formula  system  theory  remark  nuclear quadrupole coupling constant C_Q of ⁶⁷Zn [MHz]  asymmetry η$_Q$ of the quadrupole coupling tensor
amorphous InGaZnO4 (cooled at 3 K/ps)  Zn atom (bonded to 5 O; to 4 O without the defect; 3.97 Å from the defect) at an O vacancy holding one H (charge +1; as H on metal; the missing O was bonded to 1 In, 1 Ga and 2 Zn; nearest metals Zn at 1.7 Å, Zn at 1.8 Å, Ga at 2.1 Å, In at 3.0 Å and Zn at 3.2 Å)  r2SCAN  such values missed their lab check; a learned potential made the glass; includes a lasting rearrangement of the glass  -23.5  0.46